Relaxed structures from a DFT study of interstitial O at the coincidence interface of RuAl(110) with O-terminated α-quartz SiO2(0001)

They can include metastable forms and reference structures, such as a clean host or a free molecule. Learned potentials proposed many of the starting structures, and made any amorphous part.

A periodic cell (Al66O73Ru66Si30), relaxed in r2SCAN with the first 38 atoms held:
235
Lattice="0 8.4365 0 -14.9137 0 0 -0.4803 -0.4658 24.4985" pbc="T T T"
Si -7.204 1.386 21.048
Si -12.244 1.448 21.085
Si -4.684 5.603 21.059
Si -9.737 5.685 21.062
Si -2.287 1.564 21.209
Si -14.626 5.866 21.15
O -5.94 1.934 21.897
O -3.353 5.96 21.913
O -13.342 0.714 22.037
O -10.944 1.733 22.004
O -10.786 4.905 22.041
O -5.75 5.009 22.131
O -13.321 6.007 22.081
O -8.534 6.11 22.073
O -8.107 0.61 22.187
O -1.005 1.626 22.215
O -3.445 1.168 22.319
O -0.766 5.387 22.341
Al -2.356 5.418 23.339
Al -5.171 1.172 23.378
Al -14.395 1.254 23.397
Ru -10.044 3.383 23.498
Ru -6.549 3.363 23.513
Al -11.093 0.989 23.643
Al -8.234 5.227 23.639
Al -11.251 5.661 23.627
Ru -9.485 7.542 23.556
Ru -12.856 7.611 23.581
Ru -3.693 7.573 23.608
Al -8.305 1.555 23.715
Ru -0.801 3.388 23.709
Al -14.129 5.356 23.68
Ru -6.838 7.683 23.672
Al -2.236 1.227 23.808
Ru -3.743 3.349 23.796
Al -5.337 5.646 23.759
Ru -0.823 7.485 23.801
Ru -12.723 3.238 23.884
Ru -6.243 1.721 1.102
Ru -12.248 1.82 1.053
Ru -3.243 5.914 1.11
Ru -9.246 5.962 1.139
Ru -0.343 6.015 1.144
Ru -9.265 1.731 1.181
Ru -0.244 1.704 1.196
Ru -3.338 1.764 1.184
Al -7.771 3.845 1.161
Al -4.844 3.871 1.24
Ru -12.218 5.932 1.178
Ru -6.305 5.969 1.177
Al -10.742 8.054 1.158
Al -4.76 8.058 1.196
Al -1.739 3.825 1.288
Al -13.818 3.9 1.319
Al -10.639 3.88 1.31
Al -13.648 8.065 1.259
Al -7.782 8.072 1.256
Al -1.864 8.109 1.273
Al -13.693 1.737 3.327
Al -10.755 1.749 3.31
Al -7.741 1.728 3.288
Al -1.789 1.736 3.296
Al -4.813 1.75 3.306
Ru -12.234 3.85 3.334
Ru -9.225 3.834 3.336
Ru -3.288 3.846 3.302
Ru -6.29 3.862 3.281
Al -13.724 5.966 3.314
Al -10.727 5.95 3.315
Al -7.791 5.973 3.306
Al -4.757 5.954 3.266
Al -1.8 5.966 3.304
Ru -12.206 8.065 3.31
Ru -9.267 8.075 3.307
Ru -6.263 8.061 3.314
Ru -3.309 8.074 3.306
Ru -0.294 8.067 3.297
Ru -0.305 3.851 3.367
Ru -6.273 1.747 5.425
Ru -3.289 1.748 5.39
Ru -0.294 1.751 5.426
Al -10.784 3.847 5.407
Al -7.716 3.857 5.399
Al -4.776 3.86 5.368
Al -1.824 3.854 5.427
Ru -6.257 5.971 5.391
Ru -3.277 5.977 5.402
Ru -0.315 5.964 5.427
Al -13.752 8.065 5.39
Al -10.7 8.068 5.419
Al -7.79 8.076 5.411
Al -4.77 8.082 5.42
Al -1.785 8.085 5.38
Ru -12.229 1.709 5.466
Ru -9.249 1.761 5.463
Al -13.679 3.854 5.451
Ru -9.255 5.939 5.454
Ru -12.23 5.977 5.464
Al -13.719 1.781 7.539
Al -4.759 1.761 7.532
Al -1.799 1.777 7.503
Ru -9.236 3.839 7.522
Ru -6.273 3.855 7.534
Ru -3.34 3.869 7.499
Ru -0.304 3.869 7.498
Al -13.763 5.933 7.52
Al -10.749 5.951 7.543
Al -7.735 6.006 7.461
Al -4.749 6 7.471
Ru -12.268 8.052 7.55
Ru -6.284 8.095 7.499
Ru -3.223 8.101 7.483
Al -10.763 1.729 7.569
Al -7.735 1.721 7.551
Al -1.807 5.978 7.562
Ru -0.27 8.083 7.556
Ru -12.153 3.835 7.701
Ru -9.323 8.074 7.673
Al -4.735 8.185 9.424
Al -1.827 3.937 9.463
Al -13.931 3.858 9.62
Ru -7.832 3.95 9.557
Al -4.768 3.862 9.65
Ru -6.245 5.98 9.589
Ru -9.177 6.051 9.61
Al -1.77 8.046 9.643
Ru -9.244 1.671 9.678
Ru -0.322 1.736 9.655
Ru -3.189 1.776 9.665
Ru -12.323 5.857 9.682
Ru -13.625 8.053 9.667
Al -7.548 8.14 9.692
Ru -6.213 1.81 9.761
Ru -10.395 3.883 9.799
Ru -3.389 6.035 9.768
Ru -0.302 5.984 9.78
Ru -11.031 8.077 9.751
Ru -12.27 1.793 9.851
Ru -12.222 3.573 11.464
Ru -9.281 7.774 11.466
Al -7.716 2.482 11.574
Al -4.953 6.685 11.612
Al -1.995 5.63 11.74
Al -7.595 5.787 11.744
Al -10.837 5.87 11.651
Al -14.086 1.08 11.784
O -2.874 1.424 11.787
Al -1.49 2.487 11.802
Al -4.66 1.527 11.856
Al -10.482 1.755 11.943
Al -13.62 6.257 11.938
O -2.324 3.962 12.611
O -7.553 4.195 12.646
O -4.86 -0.131 12.669
O -13.568 4.595 12.834
O -14.467 7.969 12.786
O -10.468 0.311 13.029
O -14.924 2.315 13.017
O -9.007 2.334 12.956
O -6.414 6.518 12.984
O -11.984 6.589 12.973
O -4.751 2.757 13.113
O -1.785 6.592 13.162
Si -3.536 3.588 13.72
Si -0.804 7.628 13.846
Si -14.07 3.453 13.873
Si -8.436 3.562 13.861
Si -11.269 7.696 13.945
Si -5.866 7.788 13.856
O -4.146 4.958 14.341
O -6.92 0.464 14.355
O -1.645 0.458 14.403
O -9.564 4.528 14.475
O -12.895 2.683 14.714
O -12.37 0.094 14.779
O -2.76 2.798 14.901
O -14.977 4.275 14.926
O -7.501 2.972 15.031
O -10.243 6.986 14.99
O -14.984 6.959 15.123
O -5.051 7.264 15.144
Si -12.348 1.462 15.641
Si -7.112 1.509 15.605
Si -2.121 1.482 15.555
Si -9.647 5.649 15.661
Si -4.482 5.833 15.654
Si -14.645 5.571 15.839
O -10.836 1.743 16.16
O -13.076 5.618 16.218
O -8.15 5.858 16.233
O -5.734 1.648 16.414
O -0.826 1.908 16.416
O -8.317 1.001 16.547
O -3.11 6.062 16.466
O -3.207 0.848 16.574
O -5.617 5.168 16.611
O -13.278 1.213 16.932
O -10.604 5.137 16.857
O -0.605 5.428 17.178
Si -9.732 1.303 17.275
Si -7.05 5.393 17.343
Si -4.564 1.128 17.399
Si -12.083 5.387 17.466
Si -14.745 1.396 17.565
Si -2.139 5.544 17.641
O -10.145 -0.066 18.032
O -4.992 -0.257 18.09
O -7.496 4.022 18.079
O -2.606 4.084 18.119
O -0.373 0.002 18.177
O -9.599 2.504 18.346
O -12.579 4.088 18.285
O -6.976 6.552 18.465
O -12.09 6.669 18.45
O -4.356 2.223 18.576
O -14.666 2.498 18.741
O -2.178 6.6 18.863
Si -3.549 3.438 19.247
Si -8.586 3.472 19.156
Si -6.025 7.626 19.2
Si -11.118 7.748 19.169
Si -13.634 3.556 19.387
Si -1.222 7.787 19.382
O -6.896 0.393 19.812
O -11.984 0.518 19.791
O -4.536 4.559 19.831
O -9.352 4.723 19.818
O -14.51 4.765 19.993
O -2.173 0.449 20.07
O -7.92 2.658 20.367
O -10.309 7.033 20.365
O -5.211 6.98 20.416
O -2.624 2.955 20.492
O -15.113 7.248 20.504
O -12.828 2.867 20.588

A periodic cell (Al66O73Ru66Si30), relaxed in r2SCAN with the first 38 atoms held:
235
Lattice="0 8.4365 0 -14.9137 0 0 -0.4803 -0.4658 24.4985" pbc="T T T"
Si -7.204 1.386 21.048
Si -12.244 1.448 21.085
Si -4.684 5.603 21.059
Si -9.737 5.685 21.062
Si -2.287 1.564 21.209
Si -14.626 5.866 21.15
O -5.94 1.934 21.897
O -3.353 5.96 21.913
O -13.342 0.714 22.037
O -10.944 1.733 22.004
O -10.786 4.905 22.041
O -5.75 5.009 22.131
O -13.321 6.007 22.081
O -8.534 6.11 22.073
O -8.107 0.61 22.187
O -1.005 1.626 22.215
O -3.445 1.168 22.319
O -0.766 5.387 22.341
Al -2.356 5.418 23.339
Al -5.171 1.172 23.378
Al -14.395 1.254 23.397
Ru -10.044 3.383 23.498
Ru -6.549 3.363 23.513
Al -11.093 0.989 23.643
Al -8.234 5.227 23.639
Al -11.251 5.661 23.627
Ru -9.485 7.542 23.556
Ru -12.856 7.611 23.581
Ru -3.693 7.573 23.608
Al -8.305 1.555 23.715
Ru -0.801 3.388 23.709
Al -14.129 5.356 23.68
Ru -6.838 7.683 23.672
Al -2.236 1.227 23.808
Ru -3.743 3.349 23.796
Al -5.337 5.646 23.759
Ru -0.823 7.485 23.801
Ru -12.723 3.238 23.884
Ru -6.246 1.719 1.101
Ru -12.252 1.818 1.052
Ru -3.244 5.913 1.11
Ru -9.25 5.961 1.137
Ru -0.347 6.013 1.143
Ru -9.269 1.73 1.179
Ru -0.247 1.704 1.197
Ru -3.34 1.763 1.183
Al -7.776 3.844 1.158
Al -4.846 3.87 1.237
Ru -12.222 5.931 1.177
Ru -6.307 5.968 1.175
Al -10.747 8.052 1.156
Al -4.762 8.058 1.194
Al -1.742 3.822 1.287
Al -13.822 3.898 1.319
Al -10.644 3.879 1.308
Al -13.653 8.063 1.259
Al -7.787 8.071 1.254
Al -1.866 8.109 1.273
Al -13.699 1.732 3.326
Al -10.767 1.747 3.307
Al -7.749 1.726 3.283
Al -4.82 1.748 3.3
Al -1.793 1.732 3.297
Ru -12.244 3.848 3.334
Ru -9.234 3.833 3.332
Ru -3.294 3.839 3.298
Ru -6.297 3.859 3.274
Al -10.736 5.947 3.312
Al -13.735 5.962 3.314
Al -7.798 5.971 3.302
Al -4.76 5.951 3.261
Al -1.805 5.961 3.307
Ru -12.214 8.059 3.31
Ru -9.277 8.073 3.302
Ru -6.268 8.06 3.309
Ru -3.314 8.074 3.305
Ru -0.302 8.065 3.299
Ru -0.31 3.844 3.368
Ru -6.281 1.745 5.415
Ru -3.299 1.745 5.397
Ru -0.301 1.741 5.429
Al -10.799 3.842 5.403
Al -1.827 3.848 5.425
Al -7.73 3.855 5.386
Al -4.785 3.855 5.359
Ru -9.269 5.936 5.447
Ru -6.266 5.969 5.379
Ru -3.29 5.967 5.391
Ru -0.322 5.955 5.431
Al -13.764 8.058 5.393
Al -10.714 8.065 5.417
Al -7.804 8.073 5.402
Al -4.776 8.078 5.415
Al -1.793 8.077 5.381
Ru -12.244 1.704 5.467
Ru -9.264 1.758 5.45
Al -13.692 3.848 5.456
Ru -12.243 5.972 5.464
Al -7.748 6.006 7.443
Al -7.762 1.72 7.526
Al -4.751 1.755 7.531
Al -1.825 1.759 7.484
Ru -9.255 3.837 7.512
Ru -0.315 3.846 7.511
Ru -6.287 3.85 7.504
Ru -3.347 3.881 7.487
Al -13.778 5.921 7.529
Al -10.768 5.948 7.539
Al -4.774 5.998 7.475
Ru -6.294 8.104 7.482
Ru -3.232 8.069 7.482
Al -10.776 1.725 7.556
Al -13.736 1.77 7.554
Al -1.8 5.969 7.559
Ru -12.287 8.052 7.552
Ru -0.278 8.073 7.571
Ru -12.169 3.831 7.703
Ru -9.34 8.069 7.664
Al -4.75 8.19 9.416
Al -1.853 3.932 9.46
Ru -7.845 3.962 9.54
Al -13.949 3.838 9.632
Al -4.802 3.85 9.61
Ru -6.272 5.984 9.58
Ru -9.2 6.053 9.598
Al -1.792 8.038 9.646
Ru -9.263 1.673 9.664
Ru -0.363 1.712 9.673
Ru -6.264 1.82 9.706
Ru -12.336 5.84 9.692
Ru -3.381 6.012 9.654
Ru -13.634 8.025 9.679
Al -7.566 8.139 9.667
Ru -12.281 1.781 9.831
Ru -3.19 1.774 9.761
Ru -10.406 3.877 9.795
Ru -0.334 5.961 9.818
Ru -11.048 8.07 9.75
Ru -9.298 7.779 11.448
Al -7.745 2.497 11.55
Ru -12.221 3.562 11.462
Al -5.14 6.708 11.641
Al -4.759 1.541 11.707
Al -1.48 2.498 11.726
Al -7.643 5.775 11.739
Al -10.839 5.867 11.653
Al -14.023 1.107 11.79
O -3.659 5.873 11.806
Al -10.485 1.753 11.944
Al -1.935 5.57 11.867
Al -13.613 6.258 11.952
O -4.913 -0.086 12.616
O -2.23 3.859 12.685
O -7.534 4.193 12.653
O -13.537 4.593 12.837
O -14.374 8.012 12.815
O -10.453 0.309 13.03
O -14.893 2.325 12.995
O -9.003 2.341 12.957
O -11.962 6.582 12.989
O -6.506 6.58 13.008
O -4.556 2.597 13.082
O -1.494 6.459 13.274
Si -3.472 3.536 13.762
Si -14.058 3.462 13.879
Si -8.419 3.559 13.868
Si -0.667 7.638 13.904
Si -5.86 7.82 13.857
Si -11.246 7.694 13.954
O -1.636 0.435 14.354
O -6.895 0.485 14.4
O -4.176 4.838 14.404
O -9.544 4.527 14.484
O -12.895 2.682 14.733
O -12.334 0.1 14.796
O -14.947 4.322 14.923
O -2.719 2.772 14.974
O -7.472 2.984 15.038
O -10.216 6.987 14.996
O -4.991 7.242 15.085
O -14.863 7.056 15.234
Si -2.077 1.433 15.563
Si -12.311 1.469 15.65
Si -7.073 1.535 15.638
Si -9.618 5.652 15.667
Si -4.461 5.812 15.65
Si -14.595 5.599 15.86
O -10.79 1.757 16.146
O -13.026 5.581 16.23
O -8.12 5.868 16.229
O -5.676 1.672 16.416
O -0.751 1.834 16.381
O -3.077 6.054 16.442
O -3.157 0.799 16.594
O -8.269 1.033 16.593
O -5.595 5.205 16.644
O -10.557 5.139 16.878
O -13.207 1.214 16.965
O -0.575 5.435 17.184
Si -9.708 1.318 17.284
Si -4.519 1.12 17.404
Si -7.038 5.406 17.356
Si -12.038 5.38 17.484
Si -14.688 1.381 17.57
Si -2.114 5.553 17.631
O -10.128 -0.052 18.036
O -4.991 -0.257 18.085
O -7.486 4.029 18.082
O -2.581 4.099 18.129
O -15.234 0.004 18.207
O -12.532 4.091 18.318
O -9.6 2.519 18.357
O -12.068 6.676 18.449
O -6.985 6.561 18.482
O -4.306 2.214 18.579
O -14.648 2.52 18.713
O -2.166 6.621 18.843
Si -8.578 3.481 19.16
Si -6.02 7.632 19.201
Si -11.102 7.758 19.17
Si -3.526 3.446 19.251
Si -13.62 3.565 19.388
Si -1.21 7.796 19.385
O -6.888 0.401 19.811
O -11.978 0.523 19.79
O -4.528 4.557 19.832
O -9.347 4.73 19.818
O -14.503 4.775 19.984
O -2.168 0.459 20.06
O -7.916 2.663 20.37
O -10.301 7.04 20.369
O -5.205 6.982 20.415
O -2.61 2.965 20.503
O -15.124 7.251 20.524
O -12.842 2.865 20.601

A slab (Al66O73Ru66Si30, net moment 1.9 μB), relaxed in r2SCAN with the first 38 atoms held:
235
Lattice="0 8.4365 0 -14.9137 0 0 0 0 36.77" pbc="T T F"
Si -7.204 1.386 15.148
Si -12.244 1.448 15.185
Si -4.684 5.603 15.159
Si -9.737 5.685 15.162
Si -14.626 5.866 15.25
Si -2.287 1.564 15.309
O -5.94 1.934 15.997
O -3.353 5.96 16.013
O -13.342 0.714 16.137
O -10.944 1.733 16.104
O -10.786 4.905 16.141
O -5.75 5.009 16.231
O -13.321 6.007 16.181
O -8.534 6.11 16.173
O -8.107 0.61 16.287
O -1.005 1.626 16.315
O -3.445 1.168 16.419
O -0.766 5.387 16.441
Al -2.356 5.418 17.439
Al -5.171 1.172 17.478
Al -14.395 1.254 17.497
Ru -10.044 3.383 17.598
Ru -6.549 3.363 17.613
Al -11.093 0.989 17.743
Al -8.234 5.227 17.739
Al -11.251 5.661 17.727
Ru -9.485 7.542 17.656
Ru -12.856 7.611 17.681
Ru -3.693 7.573 17.708
Al -8.305 1.555 17.815
Ru -0.801 3.388 17.809
Al -14.129 5.356 17.78
Ru -6.838 7.683 17.772
Al -2.236 1.227 17.909
Ru -3.743 3.349 17.896
Al -5.337 5.646 17.859
Ru -0.823 7.485 17.901
Ru -12.723 3.238 17.984
O -13.851 2.838 6.516
O -3.94 2.79 6.521
O -1.363 6.989 6.505
O -8.908 2.719 6.586
O -11.407 6.956 6.597
O -6.419 6.984 6.591
O -14.808 1.983 7.497
O -4.861 2.014 7.596
O -12.311 6.102 7.625
O -2.321 6.218 7.552
O -9.785 1.904 7.67
O -7.322 6.195 7.673
Si -13.894 3.189 8.094
Si -8.886 3.176 8.137
Si -3.903 3.24 8.073
Si -6.386 7.44 8.142
Si -1.37 7.438 8.057
Si -11.425 7.354 8.166
O -2.023 0.367 8.548
O -9.603 4.503 8.648
O -4.53 4.61 8.582
O -12.163 0.229 8.694
O -7.046 0.358 8.65
O -14.597 4.506 8.655
O -2.671 2.877 9.046
O -12.681 2.799 9.082
O -7.621 2.885 9.101
O -10.18 7.028 9.142
O -5.139 7.108 9.112
O -0.158 7.075 9.058
Si -2.125 1.498 9.686
Si -14.579 5.693 9.739
Si -4.608 5.717 9.746
Si -12.166 1.428 9.769
Si -7.103 1.507 9.776
Si -9.632 5.644 9.784
O -10.679 1.659 10.346
O -13.098 5.897 10.348
O -0.686 1.807 10.357
O -8.163 5.87 10.414
O -3.164 5.987 10.425
O -5.652 1.75 10.451
O -3.146 0.977 10.83
O -8.156 1.05 10.915
O -5.643 5.191 10.874
O -13.168 1.053 10.992
O -10.644 5.183 10.966
O -0.664 5.326 10.96
Si -4.581 1.187 11.531
Si -9.639 1.251 11.515
Si -7.1 5.387 11.538
Si -14.645 1.339 11.579
Si -12.116 5.462 11.561
Si -2.138 5.508 11.582
O -5.073 8.215 12.142
O -0.334 0 12.245
O -7.546 3.987 12.212
O -2.606 4.081 12.176
O -10.071 8.3 12.213
O -12.647 4.136 12.306
O -9.652 2.457 12.59
O -12.093 6.668 12.631
O -4.419 2.252 12.74
O -14.619 2.487 12.719
O -7.03 6.535 12.672
O -2.111 6.603 12.781
Si -8.616 3.459 13.312
Si -3.534 3.455 13.337
Si -6.039 7.633 13.307
Si -11.106 7.739 13.32
Si -13.642 3.555 13.438
Si -1.216 7.783 13.425
O -6.902 0.408 13.913
O -11.974 0.524 13.894
O -4.505 4.581 13.928
O -9.375 4.741 13.912
O -14.522 4.74 14.098
O -2.161 0.431 14.164
O -7.92 2.687 14.529
O -5.181 6.995 14.502
O -10.321 7.053 14.541
O -12.827 2.853 14.633
O -2.596 2.951 14.567
O -0.221 7.22 14.566
Ru -12.733 1.355 19.646
Ru -6.72 1.249 19.701
Ru -3.725 5.444 19.715
Ru -9.724 5.492 19.737
Ru -0.831 5.543 19.742
Ru -0.733 1.233 19.795
Ru -9.741 1.259 19.776
Ru -3.823 1.291 19.784
Al -8.246 3.376 19.76
Al -5.326 3.401 19.848
Ru -12.7 5.441 19.759
Ru -6.782 5.498 19.777
Al -11.221 7.583 19.753
Al -5.24 7.585 19.803
Al -14.32 3.423 19.93
Al -11.103 3.403 19.913
Al -2.23 3.352 19.894
Al -14.137 7.594 19.855
Al -8.259 7.599 19.858
Al -2.348 7.638 19.882
Al -8.212 1.249 21.873
Al -14.185 1.267 21.914
Al -11.242 1.278 21.889
Al -5.29 1.277 21.912
Al -2.284 1.257 21.897
Ru -12.712 3.381 21.924
Ru -9.696 3.366 21.942
Ru -6.779 3.383 21.895
Ru -3.778 3.369 21.919
Al -14.219 5.49 21.893
Al -11.207 5.478 21.897
Al -8.256 5.504 21.9
Al -5.246 5.476 21.875
Al -2.292 5.493 21.916
Ru -12.694 7.592 21.895
Ru -9.748 7.603 21.908
Ru -6.739 7.588 21.924
Ru -3.794 7.596 21.925
Ru -0.779 7.593 21.913
Ru -0.799 3.374 21.973
Ru -12.721 1.244 24.026
Ru -9.724 1.282 24.009
Ru -6.756 1.264 24.023
Ru -3.772 1.264 24.015
Ru -0.789 1.265 24.014
Al -14.165 3.373 24.039
Al -11.242 3.375 24.024
Al -8.211 3.378 24.044
Al -5.291 3.372 24.002
Al -2.3 3.376 24.037
Ru -12.726 5.504 24.018
Ru -9.728 5.468 24.023
Ru -6.742 5.487 24.011
Ru -3.782 5.488 24.018
Ru -0.786 5.485 24.015
Al -14.224 7.593 24.023
Al -11.213 7.593 24.02
Al -8.264 7.591 24.03
Al -2.268 7.591 24.025
Al -5.256 7.597 24.051
Al -11.22 1.267 26.031
Al -11.232 5.484 26.031
Al -8.236 1.235 26.084
Al -14.238 1.287 26.106
Al -5.251 1.259 26.131
Al -2.274 1.255 26.117
Ru -3.825 3.376 26.094
Ru -0.762 3.376 26.108
Al -14.233 5.463 26.106
Al -8.226 5.516 26.08
Al -5.256 5.492 26.134
Al -2.275 5.495 26.117
Ru -6.756 7.595 26.146
Ru -3.73 7.593 26.143
Ru -9.684 3.377 26.239
Ru -6.811 3.375 26.201
Ru -12.774 7.595 26.239
Ru -9.828 7.591 26.237
Ru -0.736 7.592 26.205
Ru -12.631 3.373 26.251
Al -2.308 3.374 27.98
Ru -9.781 1.195 28.135
Ru -12.672 1.341 28.131
Ru -12.673 5.41 28.133
Ru -9.781 5.555 28.131
Al -5.226 7.594 28.146
Ru -6.766 1.287 28.248
Al -14.33 3.374 28.242
Al -5.247 3.376 28.192
Ru -6.766 5.465 28.249
Al -8.154 7.594 28.226
Ru -0.806 1.256 28.314
Ru -0.805 5.492 28.315
Al -2.246 7.593 28.263
Ru -3.735 1.269 28.36
Ru -8.388 3.374 28.441
Ru -3.735 5.48 28.362
Ru -14.071 7.593 28.439
Ru -10.96 3.377 28.483
Ru -11.491 7.592 28.473
Al -14.102 1.165 30.15
Al -5.3 1.215 30.131
Al -5.301 5.535 30.131
Al -8.343 1.361 30.16
Al -2.231 1.937 30.233
Ru -12.751 3.372 30.207
Al -2.229 4.808 30.232
Al -8.346 5.387 30.158
Al -14.102 5.579 30.15
Ru -9.69 7.593 30.206
Al -11.227 1.258 30.266
Al -11.227 5.489 30.266
O -2.256 3.373 31.192

A slab (Al66O73Ru66Si30, net moment 2 μB), relaxed in r2SCAN with the first 38 atoms held:
235
Lattice="0 8.4365 0 -14.9137 0 0 0 0 36.77" pbc="T T F"
Si -7.204 1.386 15.148
Si -12.244 1.448 15.185
Si -4.684 5.603 15.159
Si -9.737 5.685 15.162
Si -14.626 5.866 15.25
Si -2.287 1.564 15.309
O -5.94 1.934 15.997
O -3.353 5.96 16.013
O -13.342 0.714 16.137
O -10.944 1.733 16.104
O -10.786 4.905 16.141
O -5.75 5.009 16.231
O -13.321 6.007 16.181
O -8.534 6.11 16.173
O -8.107 0.61 16.287
O -1.005 1.626 16.315
O -3.445 1.168 16.419
O -0.766 5.387 16.441
Al -2.356 5.418 17.439
Al -5.171 1.172 17.478
Al -14.395 1.254 17.497
Ru -10.044 3.383 17.598
Ru -6.549 3.363 17.613
Al -11.093 0.989 17.743
Al -8.234 5.227 17.739
Al -11.251 5.661 17.727
Ru -9.485 7.542 17.656
Ru -12.856 7.611 17.681
Ru -3.693 7.573 17.708
Al -8.305 1.555 17.815
Ru -0.801 3.388 17.809
Al -14.129 5.356 17.78
Ru -6.838 7.683 17.772
Al -2.236 1.227 17.909
Ru -3.743 3.349 17.896
Al -5.337 5.646 17.859
Ru -0.823 7.485 17.901
Ru -12.723 3.238 17.984
O -13.852 2.837 6.517
O -3.941 2.79 6.521
O -1.364 6.989 6.505
O -8.907 2.72 6.586
O -11.407 6.955 6.597
O -6.419 6.984 6.592
O -14.808 1.983 7.497
O -4.862 2.014 7.596
O -12.311 6.102 7.625
O -2.321 6.217 7.551
O -9.785 1.905 7.668
O -7.322 6.194 7.672
Si -13.894 3.189 8.094
Si -8.885 3.176 8.137
Si -3.903 3.239 8.072
Si -6.386 7.44 8.143
Si -1.371 7.437 8.057
Si -11.425 7.354 8.165
O -2.025 0.365 8.55
O -9.603 4.503 8.648
O -4.529 4.609 8.582
O -12.162 0.229 8.694
O -7.047 0.357 8.651
O -14.597 4.505 8.655
O -2.671 2.876 9.045
O -12.681 2.799 9.083
O -7.62 2.885 9.101
O -10.179 7.028 9.141
O -5.139 7.108 9.113
O -0.158 7.074 9.058
Si -2.125 1.498 9.686
Si -14.579 5.692 9.74
Si -4.608 5.717 9.746
Si -12.166 1.428 9.769
Si -7.103 1.506 9.776
Si -9.632 5.644 9.784
O -10.678 1.66 10.346
O -13.098 5.896 10.349
O -0.685 1.807 10.356
O -8.163 5.87 10.413
O -3.164 5.987 10.425
O -5.651 1.749 10.45
O -3.145 0.979 10.832
O -8.156 1.051 10.917
O -5.642 5.191 10.875
O -13.167 1.052 10.992
O -10.643 5.183 10.966
O -0.664 5.326 10.961
Si -4.582 1.188 11.531
Si -9.639 1.252 11.516
Si -7.1 5.387 11.538
Si -14.644 1.339 11.579
Si -12.116 5.461 11.561
Si -2.138 5.508 11.582
O -5.074 8.215 12.142
O -0.335 0.001 12.245
O -7.547 3.987 12.211
O -2.606 4.08 12.176
O -10.072 8.299 12.213
O -12.646 4.135 12.306
O -9.653 2.457 12.591
O -12.094 6.668 12.632
O -4.42 2.253 12.74
O -14.619 2.487 12.718
O -7.03 6.534 12.672
O -2.111 6.602 12.781
Si -8.616 3.459 13.312
Si -3.534 3.455 13.337
Si -6.039 7.633 13.307
Si -11.106 7.739 13.32
Si -13.642 3.555 13.438
Si -1.216 7.783 13.425
O -6.902 0.408 13.913
O -11.974 0.524 13.894
O -4.506 4.581 13.928
O -9.375 4.741 13.912
O -14.522 4.74 14.098
O -2.161 0.431 14.164
O -7.92 2.687 14.529
O -5.181 6.995 14.502
O -10.321 7.053 14.541
O -12.827 2.853 14.633
O -2.597 2.951 14.567
O -0.221 7.22 14.566
Ru -12.733 1.352 19.649
Ru -6.719 1.248 19.701
Ru -3.726 5.444 19.716
Ru -9.724 5.492 19.736
Ru -0.831 5.543 19.743
Ru -0.733 1.233 19.795
Ru -9.74 1.26 19.775
Ru -3.823 1.292 19.784
Al -8.244 3.376 19.759
Al -5.324 3.402 19.847
Ru -12.7 5.443 19.761
Ru -6.782 5.499 19.777
Al -11.219 7.583 19.754
Al -5.238 7.585 19.803
Al -14.318 3.423 19.929
Al -11.108 3.403 19.91
Al -2.23 3.353 19.895
Al -14.139 7.593 19.857
Al -8.261 7.599 19.857
Al -2.347 7.638 19.882
Al -14.189 1.265 21.916
Al -11.235 1.278 21.889
Al -8.215 1.251 21.872
Al -5.289 1.275 21.914
Al -2.283 1.258 21.897
Ru -12.714 3.381 21.929
Ru -9.699 3.366 21.931
Ru -6.774 3.383 21.894
Ru -3.778 3.369 21.921
Al -14.222 5.491 21.895
Al -11.2 5.478 21.897
Al -8.258 5.502 21.899
Al -5.246 5.477 21.877
Al -2.291 5.492 21.916
Ru -12.691 7.592 21.896
Ru -9.744 7.603 21.91
Ru -6.74 7.588 21.922
Ru -3.792 7.596 21.927
Ru -0.783 7.593 21.916
Ru -0.794 3.374 21.972
Ru -12.714 1.246 24.018
Ru -9.718 1.276 24.016
Ru -6.76 1.266 24.021
Ru -3.771 1.264 24.017
Ru -0.794 1.261 24.019
Al -11.231 3.374 24.019
Al -8.229 3.377 24.017
Al -5.281 3.372 24.012
Al -2.286 3.375 24.032
Ru -12.72 5.501 24.01
Ru -9.722 5.473 24.03
Ru -6.747 5.485 24.009
Ru -3.78 5.488 24.021
Ru -0.791 5.488 24.02
Al -14.219 7.593 24.017
Al -11.207 7.592 24.023
Al -8.254 7.591 24.043
Al -5.264 7.597 24.045
Al -2.276 7.591 24.037
Al -14.179 3.373 24.054
Al -11.22 1.265 26.031
Al -11.231 5.484 26.032
Al -8.219 1.226 26.11
Al -14.22 1.299 26.079
Al -5.264 1.265 26.124
Al -2.288 1.253 26.132
Ru -6.838 3.375 26.145
Ru -3.768 3.376 26.094
Ru -0.788 3.375 26.144
Al -14.216 5.45 26.08
Al -8.209 5.525 26.107
Al -5.269 5.486 26.126
Al -2.288 5.497 26.133
Ru -3.761 7.593 26.149
Ru -12.622 3.373 26.239
Ru -9.681 3.377 26.241
Ru -12.769 7.594 26.233
Ru -9.824 7.591 26.243
Ru -6.736 7.595 26.167
Ru -0.719 7.592 26.197
Al -5.281 3.375 27.997
Ru -9.779 1.193 28.132
Ru -12.674 1.338 28.134
Al -2.32 3.376 28.146
Ru -12.675 5.412 28.136
Ru -9.779 5.557 28.128
Ru -0.771 1.246 28.243
Al -14.299 3.375 28.225
Ru -0.77 5.503 28.244
Al -8.139 7.594 28.238
Al -5.235 7.595 28.247
Al -2.278 7.593 28.186
Ru -6.739 1.293 28.327
Ru -6.738 5.459 28.328
Ru -3.799 1.275 28.366
Ru -8.392 3.374 28.429
Ru -3.801 5.475 28.366
Ru -14.058 7.593 28.438
Ru -10.96 3.377 28.484
Ru -11.482 7.591 28.469
Al -2.227 1.307 30.13
Al -2.228 5.449 30.129
Al -14.113 1.17 30.159
Al -8.365 1.384 30.16
Al -5.293 1.935 30.248
Ru -12.758 3.373 30.208
Al -5.292 4.812 30.249
Al -8.365 5.37 30.157
Al -14.112 5.574 30.159
Ru -9.683 7.593 30.211
Al -11.231 1.249 30.262
Al -11.228 5.497 30.263
O -5.279 3.374 31.208
